When TiSiO₄ (No. 186) is calculated with LAK (remark: doubtful), the hole effective mass (harmonic mean over directions) is 1.798 mₑ.
We ran HSE06 hybrid DFT on CsRbTe3 (Cmc21) (remark: doubtful) and found that its hole effective mass (harmonic mean over directions) is 1.327 mₑ.
When SrCaIn₂Al₂Te₄Se₄ (No. 3) is calculated with DFT (PBEsol), the hole effective mass (harmonic mean over directions) is 0.667 mₑ and the mixing energy relative to SrCaIn₂Al₂Te₈ and SrCaIn₂Al₂Se₈ in the P422 structure is 17.88 meV per atom.
We ran r2SCAN meta-GGA on Cs₃AlGa₂Bi₃H₃ (No. 146) and found that its hole effective mass (harmonic mean over directions) is 0.054 mₑ, its G_VRH is 14.55 GPa, its Young's modulus (Voigt–Reuss–Hill average) is 36.27 GPa, its mixing energy relative to CsGaBiH and CsAlBiH in the P3m1 structure is 1.890 meV per atom, its VRH Poisson's ratio is 0.247 and its aggregate compressional wave velocity V_P is 2.812 km/s.